Computed values

HBiSe2O6, neutral selenium vacancy (V_Se) (site 1 of 2) in a sheet, 30-atom host supercell; r2SCAN+D3(BJ) (remark: doubtful); ionisation energy 6.0 eV
WMo4S4Se6, sheet; TASK (remark: doubtful); ionisation energy 5.8 eV
SrSbO2Cl (space group P21/m), (010) facet, film thickness 12.5 Å; HISS; ionisation energy 6.3 eV
SrMg5P4 (space group P-3m1), (11-20) facet, film thickness 8.4 Å; HLE16; ionisation energy 5.1 eV
SrScAgSSe2 (space group Cmcm), (110) facet, film thickness 11.5 Å; PBEsol; ionisation energy 4.9 eV
Mg2SeI2 (space group P-3m1), sheet, 2 layers; HSE06+D3; ionisation energy 6.7 eV
ordered Mg0.5Zn0.5Se (space group Pmn21), (100) facet, film thickness 8.2 Å; HSEsol; ionisation energy 6.7 eV
ScInS3 (space group P21/m), sheet, 2 layers; vdW-DF2; ionisation energy 6.7 eV
As (arsenic) (space group P-3m1), sheet, 2L; rVV10; ionisation energy 5.1 eV
BeAg2I4 (space group I-42m), (101) surface, 11.2 Å film; HISS; ionisation energy 7.1 eV
SrAg2Te2 (space group P-3m1), (11-20) facet, film thickness 13.9 Å; HSE06; ionisation energy 4.8 eV
SrTcO3 (space group C2/m), (100) facet, film thickness 12.2 Å; HISS; ionisation energy 4.6 eV
BeCd3S4 (space group I-42m), (100) facet, film thickness 5.6 Å; PBEsol; ionisation energy 5.8 eV
Rb2AuCuTe2 (space group C2/m), (010) facet, film thickness 8.1 Å; r²SCAN; ionisation energy 3.1 eV
NaFeGe2O6 pyroxene, (001) facet, film thickness 10.5 Å; r²SCAN (remark: not the ground state); ionisation energy 6.6 eV
Sr2CdO3 (space group Immm), (100) facet, film thickness 10.6 Å; OFR2; ionisation energy 3.5 eV
FrPbBi (space group Imm2), (010) surface, 14.3 Å film; optPBE-vdW; ionisation energy 3.6 eV
PbSn4S5 (space group I4), (100) facet, film thickness 18.3 Å; LDA; ionisation energy 4.8 eV
BeZnS2 (space group Cm), (010) facet, film thickness 9.0 Å; BEEF-vdW; ionisation energy 6.6 eV
Zn3S2Te (space group P63mc), (10-10) facet, film thickness 10.3 Å; HSE03+SOC; ionisation energy 5.0 eV
ordered Mg0.5Zn0.5Te (space group Pna21), (100) facet, film thickness 11.4 Å; vdW-DF3-opt2; ionisation energy 5.7 eV
RbLi2BiCl6 (space group R-3), (11-20) facet, film thickness 9.9 Å; LDA (remark: doubtful: the cell's symmetry or starting geometry may have kept it from a lower structure); ionisation energy 7.2 eV
W2Mo3Se10, Te substituting for Se (site 2 of 5) in a sheet, 1 in 20; HISS (remark: doubtful); ionisation energy 5.7 eV
Sr2ScNbO6 (space group P21/c), (010) facet, film thickness 8.5 Å; PBEsol; ionisation energy 6.0 eV
4H-AgI (space group P63mc), sheet, 1 layer; HISS; ionisation energy 6.7 eV
AuCoS2 (space group P63/mmc), (11-20) surface, 6.6 Å film; HSE06; ionisation energy 5.9 eV
CuBO2 (space group I-42d), (110) surface, 15.2 Å film; r²SCAN; ionisation energy 4.7 eV
YWN3 (space group Ama2), (100) facet, film thickness 3.7 Å; TM; ionisation energy 4.2 eV
Ba2V2O7 (space group C2/m), (110) surface, 6.2 Å film; HSE12s; ionisation energy 6.7 eV
GaPbIO6 (space group P312), (11-20) facet, film thickness 7.8 Å; HSEsol; ionisation energy 8.1 eV
Na3Ca2BiO6 (space group Fddd), (001) facet, film thickness 14.9 Å; PBEsol; ionisation energy 4.2 eV
ScTlGeCl6 (space group P312), (11-20) facet, film thickness 13.4 Å; PBEsol; ionisation energy 6.6 eV